In6N3PAs2 (P3m1), P3m1 order with 33% unlike pairs; DFT (r2SCAN); average volume per atom: 21 Å³ per atom
triclinic CH3N3O2Se (P-1), under biaxial strain of -0.8% in the (010) plane; HISS; calculated band gap Eg: 5.8 eV
Ga4AlP5 (I-4m2), at 6 GPa; DFT (r2SCAN); volumetric change: -5.760 %
rhombohedral ordered Mo0.5W0.5Pt3Ge4 (R3); MACE-MPA-0 (machine-learned potential); formation energy from the elements: -0.2 eV/atom
hexagonal Ti4GeC2Se (P-6m2); RPA@r2SCAN; formation energy from the elements: -1.0 eV/atom
BaCaHf2O6 (Amm2); SevenNet-l3i5 (machine-learned potential); formation energy from the elements: -3.3 eV/atom
cubic Kr (krypton) (Fm-3m), at p = 8 GPa; HSE06+D3; calculated band gap Eg: 9.3 eV [lab value: Kr (solid, Fm-3m) at ambient pressure: band gap 11.7 eV]
tetragonal NbWFe2Co8 (P-4m2), under biaxial strain of +2.25% in the (100) plane; DFT (r2SCAN); electronic DOS in a window of about ±0.4 eV centered on the Fermi energy: 1.044 states/eV per atom; spin polarization near EF: -49.54 %; largest local spin magnetic moment μ_spin: 2.966 μB